DFT results

- (011) Pd4GeAs3 surface [Pm]: the study of adsorption in HSE06+D4 (starting from r2SCAN's structures) (remark: on one of two sides that nearly tie) CO adsorption energy (HSE06+D4) -0.57 eV, E_ads(H) − E_ads(CO) (HSE06+D4) 0.43 eV
- Cu3SI [Pnma], (010) surface, slab: large: the study of adsorption in HSE06+D4 (starting from r2SCAN+rVV10's structures) CO adsorption energy (HSE06+D4) -0.50 eV